Simulation summary

At the HSE06 level, SnGeC5Si (I-4, no. 82) shows a threshold energy for strong absorption (10 per micrometer) of 4.230 eV, an optical reflectivity at a wavelength of 589 nm of 22.41 %, a refractive index at a wavelength of 589 nm of 2.797, an imaginary refractive index (589 nm) of 0.018, a refractive index at a wavelength of 193 nm of 3.565 and an imaginary refractive index (193 nm) of 1.448. According to HSE06, CuBC4N4 (P-43m) has a threshold energy for strong absorption (10 per micrometer) of 4.873 eV, an optical reflectivity at a wavelength of 589 nm of 6.577 %, a refractive index at a wavelength of 589 nm of 1.690, an imaginary refractive index (589 nm) of 0.000, a refractive index at a wavelength of 193 nm of 0.837 and an imaginary refractive index (193 nm) of 0.638. At the TASK level, KNaCdPbS4 (C2, no. 5) shows a threshold energy for strong absorption (10 per micrometer) of 2.464 eV, an optical reflectivity at a wavelength of 589 nm of 17.98 %, a refractive index at a wavelength of 589 nm of 2.473, an imaginary refractive index (589 nm) of 0.002, a refractive index at a wavelength of 193 nm of 2.139 and an imaginary refractive index (193 nm) of 0.763. According to r2SCANh, ordered In0.2Al0.8Sb (Imm2, no. 44) has a threshold energy for strong absorption (10 per micrometer) of 2.659 eV, an optical reflectivity at a wavelength of 589 nm of 33.30 %, a refractive index at a wavelength of 589 nm of 3.729, an imaginary refractive index (589 nm) of 0.030, a refractive index at a wavelength of 193 nm of 0.985 and an imaginary refractive index (193 nm) of 2.544. At the HSE06 level, Zn2SnSe3S (Cm) shows a threshold energy for strong absorption (10 per micrometer) of 3.011 eV, an optical reflectivity at a wavelength of 589 nm of 20.63 %, a refractive index at a wavelength of 589 nm of 2.654, an imaginary refractive index (589 nm) of 0.155, a refractive index at a wavelength of 193 nm of 2.369 and an imaginary refractive index (193 nm) of 1.830. At the HSE06 level, ordered OsSi0.75Ge0.25 (R3, no. 146) shows a threshold energy for strong absorption (10 per micrometer) of 1.916 eV, an optical reflectivity at a wavelength of 589 nm of 40.80 %, a refractive index at a wavelength of 589 nm of 4.437, an imaginary refractive index (589 nm) of 0.649, a refractive index at a wavelength of 193 nm of 3.144 and an imaginary refractive index (193 nm) of 1.560. At the r2SCAN+rVV10 level, ZrTeSe4 (P2/m, no. 10) shows a threshold energy for strong absorption (10 per micrometer) of 1.385 eV, an optical reflectivity at a wavelength of 589 nm of 44.63 %, a refractive index at a wavelength of 589 nm of 3.492, an imaginary refractive index (589 nm) of 2.247, a refractive index at a wavelength of 193 nm of 1.094 and an imaginary refractive index (193 nm) of 1.631. According to r2SCAN, ZnO (Pm-3n) has a threshold energy for strong absorption (10 per micrometer) of 3.447 eV, an optical reflectivity at a wavelength of 589 nm of 10.51 %, a refractive index at a wavelength of 589 nm of 1.910, an imaginary refractive index (589 nm) of 0.264, a refractive index at a wavelength of 193 nm of 1.835 and an imaginary refractive index (193 nm) of 0.366. Measurements on ZnO (P63mc) find a refractive index of 2.01 (average index). At the PBEsol+U level, Fe2Si8As3P5 (P1, no. 1) shows a threshold energy for strong absorption (10 per micrometer) of 2.006 eV, an optical reflectivity at a wavelength of 589 nm of 47.85 %, a refractive index at a wavelength of 589 nm of 5.410, an imaginary refractive index (589 nm) of 0.639, a refractive index at a wavelength of 193 nm of 1.252 and an imaginary refractive index (193 nm) of 3.047. At the r2SCAN level, rock-salt MgSe (Fm-3m) shows a threshold energy for strong absorption (10 per micrometer) of 4.283 eV, an optical reflectivity at a wavelength of 589 nm of 19.29 %, a refractive index at a wavelength of 589 nm of 2.567, an imaginary refractive index (589 nm) of 0.000, a refractive index at a wavelength of 193 nm of 2.135 and an imaginary refractive index (193 nm) of 2.335. In experiments on MgSe (Fm-3m), the refractive index is 2.48 (halite type, at 589 nm). At the HLE16 level, GeSeTe (I212121, no. 24) shows a threshold energy for strong absorption (10 per micrometer) of 1.672 eV, an optical reflectivity at a wavelength of 589 nm of 33.36 %, a refractive index at a wavelength of 589 nm of 2.920, an imaginary refractive index (589 nm) of 1.470, a refractive index at a wavelength of 193 nm of 1.534 and an imaginary refractive index (193 nm) of 1.758. At the mBJ level, Cs2Sr4BiSbO10 (C2/m, no. 12) shows a threshold energy for strong absorption (10 per micrometer) of 3.624 eV, an optical reflectivity at a wavelength of 589 nm of 9.568 %, a refractive index at a wavelength of 589 nm of 1.896, an imaginary refractive index (589 nm) of 0.000, a refractive index at a wavelength of 193 nm of 1.998 and an imaginary refractive index (193 nm) of 0.787.